Simulation summary

BaMgPdSn2 in P4/nmm by DFT (r2SCAN) -> R at λ = 450 nm 38 %, R at λ = 550 nm 43 %, R at λ = 633 nm 42 %, R at λ = 650 nm 41 %
ScZrS3 in P-6c2 by DFT (r2SCAN) -> R at λ = 450 nm 26 %, R at λ = 550 nm 23 %, R at λ = 633 nm 19 %, R at λ = 650 nm 18 %
AsIF3 in Pc by r²SCAN+rVV10 -> R at λ = 450 nm 18 %, R at λ = 550 nm 22 %, R at λ = 633 nm 21 %, R at λ = 650 nm 21 %
Zn8Al in I4/mmm by DFT (r2SCAN) -> R at λ = 450 nm 74 %, R at λ = 550 nm 90 %, R at λ = 633 nm 96 %, R at λ = 650 nm 96 %